With DFT (r2SCAN), we obtain for an O atom (bonded to 3 In and 2 Ga; to 3 In and 1 Ga without the defect; 2.82 Å from the defect) at an O vacancy (charge +2; the missing O was bonded to 3 In and 1 Ga; nearest metals In at 2.2 Å, In at 2.3 Å, Ga at 2.3 Å, In at 2.7 Å and In at 3.4 Å) in InGaZnO₄ (amorphous, quench rate = 270 K/ps) (remark: not checked against measurements; a learned potential made the glass; the structure isn't a minimum in HSE06; without the cell's charged background, about 0.2 eV higher per unit of positive charge; with the core hole its sign may differ) an initial-state O 1s binding energy relative to the average for oxygen in the defect-free film of 0.58 eV and an initial-state contribution to the O 1s binding energy shift, referenced to the same atom with no defect present of 0.14 eV.